Simulation summary

Within PBEsol, LiCdGa2 in P2/m is found to have a formation energy of -0.13 eV per atom.